We ran r2SCAN on Ni1 Ti2 (Fmmm, No. 69) and found that its density is 5.920 g/cm^3, its average nearest-neighbour interatomic distance is 2.604 Å and its mean separation ⟨d⟩ between nickel and its 8 closest neighbors is 2.605 Å.